Calculated properties

According to ωB97M-V/C-PCM//B3LYP-D4, the aqueous cleavage of the Si-O bond of Si(OH)-O at a bridgehead of the cage Si(OSiH2O)3SiH (a cluster model of SiO2) by HF (3 further explicit waters, etchant at 1 mol/L, associative path) (remark: this method missed its lab check; the change with temperature is unreliable) has a log10 k (Eyring, per bond, k in s⁻¹, 80 °C, 1 M etchant) of 1.3.
At the r2SCAN level, Mn incorporated on the Ga sublattice complexed with a H interstitial defect (Mn_{Ga}–H_{i}) in α-GaN (charge +1, Cs symmetry, local vibrational mode: the 3rd highest of 4) (remark: may lie within the host's longitudinal optical band) shows a ν_harm of 766 cm⁻¹.
At the r2SCAN+rVV10 level, α-quartz SiO2(0001) with 9.7 geminal silanols per nm², after replacing 6.3 OH per nm² by Cl (1.44 nm² cell) (remark: from a provisional projection) shows an initial-state average ICOHP of the back bonds to O left unbroken, for surface Si that gains 1 added Cl neighbours of -8.92 eV and an average Si-O back-bond ICOHP after surface modification (unbroken bonds, surface Si with 1 added Cl) of -8.85 eV.
According to r2SCAN, O migration by the interstitial mechanism in Zr (P63/mmc) (remark: this method missed its lab check on diffusivities) has a classical energy barrier to three-dimensional migration (no ZPE) of 2.03 eV and a ZPE-corrected migration barrier for 3D diffusion of 2.02 eV.
According to scalar-relativistic MP2, a neutral La atom interacting with a neutral Ta atom in vacuum (lowest electronic state found, head-on collision, by centre-of-mass energy) (remark: not checked against measurements) has a minimum internuclear distance at a collision energy of 1000 eV of 0.754 angstrom.
At the r2SCAN+rVV10//rev-vdW-DF2 level, the decomposition of surface-bound N(CH3)2 to surface-bound CH3NCH2 and hydrogen adatom on Mo(110) (remark: not checked against measurements) shows a reaction energy with each species adsorbed separately of -0.91 eV.
According to r2SCAN+rVV10, ZrO2 in the tetragonal P42/nmc phase with 3.12% magnesium and 6.25% tantalum substitution on the cation sublattice (stress-free, one quasi-random Zr29Ta2MgO64 cell) (remark: not checked against measurements) has a Hill-averaged bulk modulus of 192 GPa and a G_H of 60 GPa.
At the transition-state theory on optB88-vdW//r2SCAN+rVV10 level, the reaction MoCl5 → MoCl4* + Cl* at a full inhibitor layer of ethanol (bound by EtOH + OH* → C2H5O* + H2O; 4.7 per nm²), less one molecule per cell, on amorphous Ta2O5 with 4.7 OH per nm² (1.27 nm² cell, gas at 10 Pa) (remark: not checked against measurements; from a constrained structure, not a true saddle; one patch of a glass that a learned potential made; the slab has a lower form; with estimated vibrations) shows a common logarithm of the forward reaction rate coefficient (per second, from the adsorbed state) at 400 °C of 4.2.
According to r2SCAN, an O atom (bonded to 1 Ga and 2 Zn; 3.25 Å from the defect) at an O vacancy holding one H (charge -1; as H on metal; the missing O was bonded to 2 Ga and 1 Zn; nearest metals Ga at 1.7 Å, Zn at 1.8 Å, Ga at 2.5 Å, Zn at 3.1 Å and Zn at 3.3 Å) in amorphous Ga-Zn oxide (Ga:Zn = 1:5) (remark: such values missed their lab check; a learned potential made the glass; metals trap two of the electrons, and in HSE06 such forms are almost never as stable as charge +1) has a ¹⁷O quadrupole coupling C_Q (eQV_zz/h) of 3.78 MHz and an EFG asymmetry parameter η of 0.59.
According to rev-vdW-DF2, the band of the rock of GeH3 bonded to Ge (2 modes per cell) at the reacting site after the step GeH4(g) + Cl* → GeH3* + HCl(g) (at a surface Ge atom next to Si) on Cl-terminated Si(001)-(2×1) (2.4 nm² cell) (remark: not checked against measurements; the product may have lower forms) has an IR band intensity per simulation cell (electric field along the surface normal) of 0.1 km/mol.
At the scalar-relativistic r2SCAN level, a neutral S atom interacting with a neutral Ca atom in vacuum (lowest electronic state found) shows an energy of the second-lowest electron configuration found relative to the lowest at r = 0.15 Å of 0.57 eV, an energy of the second-lowest electron configuration found relative to the lowest at r = 0.2 Å of 0.35 eV, an energy of the second-lowest electron configuration found relative to the lowest at r = 0.25 Å of 0.03 eV, an energy of the second-lowest electron configuration found relative to the lowest at r = 0.3 Å of 0.05 eV, an energy of the second-lowest electron configuration found relative to the lowest at r = 0.35 Å of 0.42 eV and an energy of the second-lowest electron configuration found relative to the lowest at r = 0.7 Å of 0.08 eV.
According to PBEsol on r2SCAN geometries, the inversion domain boundary of the type IDB* on (10-10) in AlN (P63mc) (remark: not checked against measurements) has a planar fault energy of 252 mJ/m².